Simulation summary

| compound | system | functional | remark | result |
|---|---|---|---|---|
| Si dangling bond (backed by three O) with added SH near the interface of SiO2 on Si(110) | 4.3 Å into the amorphous SiO2 from interface 2 | HSE06 hybrid DFT | one site in one model; the site was built around H, so may be tight; a lower structure may be missing; not checked against measurements | passivation reaction energy (negative if exothermic) exchanging atoms with orthorhombic S8 and H2 molecules (Fermi level at mid-gap of Si) -2.00 eV; energy change on passivation by H₂S, giving off 1/2 H₂, with the Fermi level at the centre of the silicon band gap (negative if energy is released) -1.57 eV |
| a Ga dangling bond (backed by three N) with added SH near the interface of Si3N4 on the polar faces of GaN | 0.6 Å into the GaN from interface 1, the Ga face, (0001), of GaN against Si3N4 | HSE06 hybrid DFT | one site in one model; the site was built around H, so may be tight; a lower structure may be missing; not checked against measurements | passivation reaction energy (negative if exothermic) exchanging atoms with orthorhombic S8 and H2 molecules (Fermi level at mid-gap of GaN) 0.97 eV; passivation energy E_pass (H₂S in, 1/2 H₂ out, negative = exothermic) at midgap Fermi level of GaN 1.40 eV |